{"formula": "Ge3Si2C", "sg": "Imm2", "case": "Ge-site Bi (Bi_Ge) (next to 2 C), 16.7% Bi doping", "xc": "DFT (PBEsol)", "density of electronic states g(E) within roughly 0.4 eV on either side of the Fermi level [states/eV per atom]": 0.161}
{"formula": "iron diindium tetrasulfide", "sg": "I4_1/amd", "xc": "DFT (r2SCAN)", "density of electronic states g(E) within roughly 0.4 eV on either side of the Fermi level [states/eV per atom]": 0.311, "spin polarisation near the Fermi level [%]": -99.91, "largest local magnetic moment (spin contribution) [μB]": 3.254}
{"formula": "Be2Li", "sg": "Fd-3m", "case": "neutral Be vacancy defect (Vac_Be), 48 atoms/cell", "xc": "PW91", "density of electronic states g(E) within roughly 0.4 eV on either side of the Fermi level [states/eV per atom]": 0.271}
{"formula": "1H-CaAlSi", "sg": "P-6m2", "xc": "PBE+D3", "density of electronic states g(E) within roughly 0.4 eV on either side of the Fermi level [states/eV per atom]": 0.330}
{"formula": "Hf2CSn MAX phase", "case": "neutral antisite Sn on the Hf sublattice (Sn_Hf), 32 atoms/cell", "xc": "DFT (r2SCAN)", "density of electronic states g(E) within roughly 0.4 eV on either side of the Fermi level [states/eV per atom]": 0.309}
{"formula": "TaNb2Ru9", "sg": "P-3m1", "xc": "DFT (PBEsol)", "density of electronic states g(E) within roughly 0.4 eV on either side of the Fermi level [states/eV per atom]": 1.099}
{"formula": "Au5Sb", "sg": "R32", "case": "Sb-site P (P_Sb), substitution level 1/4", "xc": "rev-vdW-DF2", "density of electronic states g(E) within roughly 0.4 eV on either side of the Fermi level [states/eV per atom]": 0.310}
{"formula": "WGeSi", "sg": "I4mm", "case": "Sb substituting for Ge, 11.1% Sb", "xc": "DFT (LDA)", "density of electronic states g(E) within roughly 0.4 eV on either side of the Fermi level [states/eV per atom]": 0.210}
{"formula": "LaCu2Si2", "sg": "I4/mmm", "xc": "DFT (r2SCAN)", "density of electronic states g(E) within roughly 0.4 eV on either side of the Fermi level [states/eV per atom]": 0.264}
{"formula": "BaFe2Al9", "sg": "P6/mmm", "xc": "DFT (PBEsol)", "remark": "doubtful", "density of electronic states g(E) within roughly 0.4 eV on either side of the Fermi level [states/eV per atom]": 0.531}
{"formula": "Ta2WMo2C5", "sg": "P3m1", "case": "W-site Bi (Bi_W), substitution level 1/4", "xc": "DFT (PBEsol)", "density of electronic states g(E) within roughly 0.4 eV on either side of the Fermi level [states/eV per atom]": 0.402}
{"formula": "Mn3Co3Pt2", "sg": "P4mm", "case": "Pt-site Au (Au_Pt) (next to 8 Co and 4 Mn), 12.5% Au doping", "xc": "DFT (r2SCAN)", "remark": "not the ground state", "density of electronic states g(E) within roughly 0.4 eV on either side of the Fermi level [states/eV per atom]": 0.609, "spin polarisation near the Fermi level [%]": -53.31, "total spin magnetic moment of the cell [μB]": 72.55, "largest local magnetic moment (spin contribution) [μB]": 3.890}
{"formula": "Ti2MnFe9N3", "sg": "P-3m1", "xc": "DFT (PBEsol)", "remark": "doubtful", "density of electronic states g(E) within roughly 0.4 eV on either side of the Fermi level [states/eV per atom]": 0.941, "spin polarisation near the Fermi level [%]": 26.85, "largest local magnetic moment (spin contribution) [μB]": 3.529, "mixing energy relative to MnFe3N and TiFe3N in the Pm-3m structure [meV atom⁻¹]": -12.94}
{"formula": "Ge2SiC", "sg": "P-4m2", "case": "neutral antisite C on the Si sublattice (C_Si), 32 atoms/cell", "xc": "DFT (PBE)", "density of electronic states g(E) within roughly 0.4 eV on either side of the Fermi level [states/eV per atom]": 0.052}
{"formula": "MgRuN2", "sg": "R3m", "xc": "DFT (LDA)", "density of electronic states g(E) within roughly 0.4 eV on either side of the Fermi level [states/eV per atom]": 0.600}
{"formula": "NbMoAl10", "sg": "P312", "xc": "rSCAN", "density of electronic states g(E) within roughly 0.4 eV on either side of the Fermi level [states/eV per atom]": 0.373}